4H-silicon carbide in P6$_{3}$mc, #186, pair made of nitrogen in an interstitial position and interstitial carbon, 4H polytype, charge 0, spin 1/2, about C1 symmetry, nucleus: C with 1 C at 1.43 Å and 3 Si at 1.85 to 1.90 Å, 1.43 Å from the atom with the most spin
functional: r2SCAN on HSE06 geometries
remark: this charge is never the stable one; in a test radical the isotropic part was over 25% off the all-electron value
carbon-13 contact hyperfine coupling: -6.80 MHz
anisotropic ¹³C HFC A$_{aniso}$ (A∥ = A$_{iso}$ + 2A_aniso): 6.35 MHz